U3P3S [R-3] | r2SCAN meta-GGA (remark: the crystal is unstable) | energy release (−ΔE) for reaction with water ice: 3.43 eV per molecule
ordered UAs0.5P0.5 [C2/c] | r²SCAN+rVV10 (remark: the crystal is unstable) | energy release (−ΔE) for reaction with water ice: 2.45 eV per molecule
NaUN2 [R-3m] | a search for the first reaction (r²SCAN), in part estimated by learned potentials | energy release (−ΔE) for reaction with water ice: 1.63 eV per molecule
UPS [P4/nmm] | r2SCAN meta-GGA | energy release (−ΔE) for reaction with water ice: 0.90 eV per molecule
uranium palladium arsenide (UPdAs) [C2/m] | r2SCAN meta-GGA (remark: the crystal is unstable) | energy release (−ΔE) for reaction with water ice: 2.13 eV per molecule
lanthanum uranium nitride (LaUN2) [R-3m] | r2SCAN meta-GGA | energy release (−ΔE) for reaction with water ice: 3.63 eV per molecule
UGeS [P4/nmm] | r2SCAN meta-GGA | energy release (−ΔE) for reaction with water ice: 2.54 eV per molecule
AlB2-type USi2 | r2SCAN meta-GGA | energy release (−ΔE) for reaction with water ice: 2.42 eV per molecule
U2PS [R-3m] | r²SCAN+rVV10 | energy release (−ΔE) for reaction with water ice: 2.93 eV per molecule
U2BC2 [I4/mmm] | r2SCAN meta-GGA | energy release (−ΔE) for reaction with water ice: 3.14 eV per molecule
UMoB4 [Cmmm] | r2SCAN meta-GGA (remark: the crystal is unstable) | energy release (−ΔE) for reaction with water ice: 2.10 eV per molecule
UAsP [P4/nmm] | r2SCAN meta-GGA | energy release (−ΔE) for reaction with water ice: 1.15 eV per molecule
uranium iron boride (UFeB4) [Cmmm] | r2SCAN meta-GGA | energy release (−ΔE) for reaction with water ice: 2.19 eV per molecule
UB2C [R-3m] | r2SCAN meta-GGA | energy release (−ΔE) for reaction with water ice: 2.45 eV per molecule
uranium ruthenium antimonide (URuSb) [P-62m] | r²SCAN+rVV10 (remark: the crystal is unstable) | energy release (−ΔE) for reaction with water ice: 3.59 eV per molecule